Simulation summary

r2SCAN with hybrid band edges gives the Al0.8Ti0.2O1.6/4H-SiC heterojunction (remark: a learned potential made the glass) a hole barrier height of 2.74 eV.

r2SCAN with HSE06 band edges predicts that the W3Ta/Al2O3 interface (remark: a learned potential made the glass; doubtful) has an E_F − E_v at the interface of 4.34 eV.

r2SCAN with hybrid band edges gives amorphous Ga0.7Sc0.3O1.5 on GaN (remark: a learned potential made the glass) a hole barrier height of 1.16 eV.

r2SCAN with hybrid band edges gives the Sc0.7Er0.3O1.5/4H-SiC heterojunction (remark: a learned potential made the glass; 4f levels left out) a hole barrier height of 2.35 eV.

r2SCAN with HSE06 band edges gives W3Nb on amorphous HfO2 (remark: a learned potential made the glass; doubtful) an E_F − E_v at the interface of 4.09 eV.

r2SCAN with HSE06 band edges gives the Ru3Hf/SiO2 interface (remark: a learned potential made the glass; doubtful) an E_F − E_v at the interface of 4.95 eV.

r2SCAN with HSE06 band edges gives Rh on amorphous HfSiO4 (remark: a learned potential made the glass; doubtful) an E_F − E_v at the interface of 3.69 eV.

r2SCAN with HSE06 band edges predicts that CoZr on amorphous SiO2 (remark: a learned potential made the glass; doubtful) has an E_F − E_v at the interface of 5.81 eV.

r2SCAN with HSE06 band edges predicts that the Sb3Al/HfO2 interface (remark: a learned potential made the glass; doubtful) has an E_F − E_v at the interface of 4.12 eV.

r2SCAN with HSE06 band edges gives the Ta3W/HfO2 interface (remark: a learned potential made the glass; doubtful) an E_F − E_v at the interface of 4.14 eV.

r2SCAN with HSE06 band edges predicts that the Mo3Ni/SiO2 interface (remark: a learned potential made the glass; doubtful) has an E_F − E_v at the interface of 5.07 eV.

r2SCAN with HSE06 band edges gives AlSn on amorphous HfO2 (remark: a learned potential made the glass; doubtful) an E_F − E_v at the interface of 4.29 eV.

r2SCAN with HSE06 band edges gives the Ru3Au/SiO2 interface (remark: a learned potential made the glass; doubtful) an E_F − E_v at the interface of 4.69 eV.

r2SCAN with HSE06 band edges predicts that the Au3Al/SiO2 interface (remark: a learned potential made the glass; doubtful) has an E_F − E_v at the interface of 4.85 eV.

r2SCAN with HSE06 band edges gives Ru3Mo on amorphous Al2O3 (remark: a learned potential made the glass; doubtful) an E_F − E_v at the interface of 3.92 eV.

r2SCAN with hybrid band edges predicts that the SiO1.71N0.19/GaN heterojunction (remark: a learned potential made the glass) has a hole barrier height of 1.54 eV.

r2SCAN with hybrid band edges gives the SixSn1−xO2 (x = 0.7)/4H-SiC heterojunction (remark: a learned potential made the glass) a hole barrier height of 3.12 eV.

r2SCAN with HSE06 band edges gives the V3Nb/HfSiO4 interface (remark: a learned potential made the glass; doubtful) an E_F − E_v at the interface of 4.66 eV.

r2SCAN+rVV10 with HSE06 band edges predicts that Fm-3m YH2(111) on R-3m Bi2GeTe4(0001), fit 2 (remark: this method failed a lab check: a barrier's change between two metals on one substrate) has an E_F − E_v at the interface of 0.746 eV.

r2SCAN with HSE06 band edges gives the YZr/ZrO2 interface (remark: a learned potential made the glass; doubtful) an E_F − E_v at the interface of 4.35 eV.

r2SCAN with hybrid band edges predicts that amorphous Al2Ge2O7 on GaN (remark: a learned potential made the glass) has a hole barrier height of 1.82 eV.

r2SCAN with HSE06 band edges gives Mo3Nb on amorphous SiO2 (remark: a learned potential made the glass; doubtful) an E_F − E_v at the interface of 5.16 eV.

r2SCAN with hybrid band edges predicts that amorphous Ba0.7La0.3O1.15 on 4H-SiC (remark: a learned potential made the glass) has a hole barrier height of 1.54 eV.

r2SCAN with hybrid band edges gives the P0.8La0.2O2.3/4H-SiC heterojunction (remark: a learned potential made the glass) a hole barrier height of 1.25 eV.